First-principles data

bare monoclinic ZrO2(-111), I atom (bonded to Hf) of intact adsorbed HfI4, coverage 0.75 per nm² by r2SCAN+rVV10 -> interatomic distance between bonded I and Hf atoms 2.74 Å, height above the topmost non-hydrogen atom of the adsorbate-free surface 3.9 Å